Simulation summary

formula  space group  system  theory  remark  result
cubic In2O3  -  Ag atom occupying an In lattice site (AgIn), in its lowest form at each charge  r2SCAN meta-GGA  not checked against measurements  (0/-1) thermodynamic transition level above the valence band edge 1.46 eV; pressure coefficient of ε(0/-1) − E_V 17 meV/GPa; pressure coefficient of the energy separation from the (0/-1) level up to the CBM 17 meV/GPa
YAG (Al5Y3O12)  -  Na atom occupying an Y lattice site (NaY)  HSE06 hybrid DFT  the host's gap may be too narrow  (+2/+1) thermodynamic transition level above the valence band edge 0.35 eV; (+2/+1) thermodynamic transition level below the conduction band edge 5.94 eV; (+1/0) thermodynamic transition level above the valence band edge 0.76 eV; (+1/0) thermodynamic transition level below the conduction band edge 5.52 eV; (0/-1) thermodynamic transition level above the valence band edge 1.09 eV; (0/-1) thermodynamic transition level below the conduction band edge 5.20 eV
cubic InP  No. 216  Re atom occupying an In lattice site (ReIn), net spin 1 μB at charge +1 and 0 μB at charge 0  HSE06 hybrid DFT  -  (+1/0) thermodynamic transition level above the valence band edge 0.56 eV; (+1/0) thermodynamic transition level below the conduction band edge 0.79 eV
interstitial O in non-crystalline In-Zn oxide of metal ratio In:Zn = 5:1  -  at a site where it rests at charge 0 as a peroxide ion, with O bonded to In at 2.26 Å, In at 2.33 Å, and O bonded to Zn at 2.06 Å, In at 2.29 Å, In at 2.36 Å  r2SCAN meta-GGA  a learned potential made the glass; not checked against measurements, and a related check on crystals missed; one site in one model; includes a lasting rearrangement of the glass  (0/-2) thermodynamic transition level above the valence band edge 0.32 eV
a vacancy of Sn in free-standing monolayer 1T-SnSe2  -  -  HSE06 hybrid DFT  the same atoms are lower as another defect; such values missed their lab check  (+2/0) thermodynamic transition level above the valence band edge 0.60 eV; (+2/0) thermodynamic transition level below the conduction band edge 0.92 eV; (+2/0) charge transition level relative to the vacuum level -5.97 eV
m-HfO2  -  Zr atom occupying a Hf lattice site paired with a Zr atom occupying a Hf lattice site (ZrHf–ZrHf), net spin 0 μB at charge 0 and 1 μB at charge -1  DD-r2SCAN  -  (0/-1) thermodynamic transition level above the valence band edge 5.99 eV; (0/-1) thermodynamic transition level below the conduction band edge 0.59 eV
corundum (Al2O3)  -  O-site vacancy paired with a Ga atom occupying an Al lattice site (VO–GaAl), net spin 1 μB at charge -1 and 0 μB at charge -2  DD-r2SCAN  -  (-1/-2) thermodynamic transition level above the valence band edge 8.48 eV; (-1/-2) thermodynamic transition level below the conduction band edge 1.67 eV
C-type Y2O3  -  Fe atom occupying an Y lattice site (FeY), on the Y site with 6 O neighbours at a mean 2.28 Å, net spin 4 μB at charge -1 and 3 μB at charge -2, in a metastable form at charge -1  HISS  this method missed its lab check  (-1/-2) thermodynamic transition level above the valence band edge 5.95 eV; (-1/-2) thermodynamic transition level below the conduction band edge 0.47 eV